rhombohedral Ga5PAsSb3 in R3m, no. 160, +0.8% biaxial strain in the (10-10) plane; PBEsol; energy relative to the unstrained structure: 1.115 meV/atom; avg. in-plane stress (+ = tension): 0.884 GPa
rhombohedral SbP3 in R3, no. 146; PBEsol; softest optical mode frequency at q = 0 (negative if unstable): 128.6 cm-1; κl,avg (300 K): 6.915 W m⁻¹ K⁻¹; phonon thermal conductivity perpendicular to the c-axis at room temperature: 6.834 W m⁻¹ K⁻¹; lattice thermal conductivity κL along c at room temperature: 7.076 W m⁻¹ K⁻¹; directionally averaged lattice thermal conductivity at room temperature without isotope scattering: 6.936 W m⁻¹ K⁻¹
MgZr2Ti in P4/mmm; PBEsol; B0: 78 GPa
monoclinic HgP2 in C2/m, no. 12; PBEsol; ΔHf: 0.3 eV per atom
CaMgPd2Ga2 in P-3m1; r2SCAN; density of states within about 0.2 eV of the Fermi energy: 0.383 states/eV per atom; Drude plasma energy ħω_p averaged over directions: 6.023 eV; intraband plasma energy for polarisation parallel to the basal plane: 6.762 eV; Drude plasma frequency for light polarized along c: 4.168 eV; ρ0λ averaged over transport directions: 12.12 10⁻¹⁶ Ω m²; product of resistivity and electron mean free path in the ab plane: 9.937 10⁻¹⁶ Ω m²
HfRhPtMg in I-4m2; PET-OMat-S (machine-learned potential); ΔHf: -0.9 eV per atom
tetragonal Ba4SnP in P4/mmm, no. 123; r2SCAN; density: 4.473 g/cm3; average nearest-neighbor distance ⟨dNN⟩: 3.426 angstrom; a: 5.683 angstrom; c-axis length: 8.036 angstrom; mean bond length between the Ba site and its 10 nearest neighbours: 3.804 angstrom
tetragonal CdZn3O4 in P-4m2, no. 115; PBEsol; volume: 13 Å³ per atom